DFT results

1. Si(100)-(2×1), with one H on each dimer atom, after replacing 3.4 H per nm² by I, removal of one surface atom as SiI4(g), 1.18 nm² cell: rev-vdW-DF2//r²SCAN+rVV10 (remark: not checked against measurements; an upper bound) removal energy (at the easiest site found, with any ligands taken from the surface) 7.24 eV